First-principles data

Within PBEsol, the band of the Si-H stretch of SiH bonded to three Si (2 modes per cell) at the reacting site before the step Cl* + H* → HCl(g) (at two bonded surface atoms (Ge-Cl and Ge-H)) on otherwise H-covered Si(110) (1.3 nm² cell) is found to have a d_avg of the bonds involved in the stretching mode of 1.505 Å.